* Nb<sub>4</sub>Ta<sub>4</sub>CN<sub>3</sub> in P3m1, trigonal, W substituting for Ta (site 2 of 4), 1 in 16: r²SCAN cell parameter a 3.113 Å, unit cell dimension c 19.44 Å, average nearest-neighbor distance at the 3-coordinate dopant site 2.153 Å, atomic volume change ΔΩ/Ω<sub>0</sub> -0.292 %
* Mo<sub>4</sub>S<sub>2</sub>Se<sub>3</sub>Te<sub>3</sub> in P1, triclinic, Br substituting for Te (site 3 of 3), 1 in 6: r2SCAN+D3(BJ) cell parameter a 3.345 Å, unit cell dimension b 5.780 Å, unit cell dimension c 13.78 Å, average nearest-neighbor distance at the 3-coordinate dopant site 2.654 Å, atomic volume change ΔΩ/Ω<sub>0</sub> -0.799 %
* PbZr<sub>2</sub>C MAX phase: PET-MAD-S 1.6 (machine-learned potential) ΔE<sub>f</sub> -0.82 eV/atom
* PdPt<sub>3</sub>Te<sub>8</sub> in C2/m, monoclinic, I substituting for Te (site 1 of 3), 1 in 24: r²SCAN DOS near E<sub>F</sub> (about ±0.4 eV) 0.389 states/eV per atom
* Zn<sub>3</sub>Se<sub>2</sub>Te in I-4m2, tetragonal: PBEsol+U calculated E<sub>g</sub> (direct) 1.175 eV
* ZnCdMgS<sub>3</sub> in C2, monoclinic: M05-2X calculated largest eigenvalue gap in the neighborhood of the Fermi level 5.206 eV, calculated gap between the highest occupied and lowest unoccupied levels 5.206 eV
* Ru<sub>2</sub>B<sub>3</sub> in P6<sub>3</sub>/mmc, hexagonal, Cl substituting for B (6-fold site), 1 in 24: HISS DOS near E<sub>F</sub> (about ±0.4 eV) 0.180 states/eV per atom
* AuSrSi in P-6m2, hexagonal: HSE (remark: doubtful) DOS near E<sub>F</sub> (about ±0.4 eV) 0.426 states/eV per atom
* NbTa<sub>2</sub>TiC<sub>4</sub> in R3m, rhombohedral, neutral Nb on the Ta site (site 1 of 2), 32-atom cell: r²SCAN DOS near E<sub>F</sub> (about ±0.4 eV) 0.310 states/eV per atom
* Mg3V2O8 in R-3m: PET-OMAD-S+D3(BJ) (machine-learned potential) G<sub>H</sub> 73.18 GPa, Young's modulus (Voigt–Reuss–Hill average) 183.9 GPa, elastic stiffness c11 215.7 GPa, elastic stiffness c12 70.91 GPa, elastic stiffness c13 80.79 GPa, elastic stiffness c33 238.7 GPa
* GaIn<sub>2</sub>P<sub>2</sub>As in Cm, monoclinic, Pb substituting for In (next to 1 As and 3 P), 1 in 12: LDA (remark: doubtful) net spin magnetic moment per cell 0.011 Bohr magnetons, highest spin moment of any atom 0.001 Bohr magnetons
* BaCa2MgSe4 in Cmcm: PBEsol+D3(BJ) (remark: doubtful: it includes the strain energy of another functional's geometry) ΔE<sub>f</sub> -1.81 eV/atom